First-principles data

TiTaGe2Si2 (space group F222), +1.6% biaxial strain in the (001) plane by LDA -> volume 14.9 Å³/atom